{"formula": "A-lanthanum sesquioxide", "case": "Zr–Al defect pair (Zr_{La}–Al_{La}), q = +1", "xc": "r2SCAN", "remark": "such values missed their lab check", "initial-state contribution to the O 1s XPS binding-energy shift from the pristine crystal, averaged over 2 atoms 4.4 Å from the defect centre [eV]": -0.30, "O 1s XPS binding energy shift from the pristine host (initial-state approximation, one atom 5.3 Å away from the defect center) [eV]": -0.25}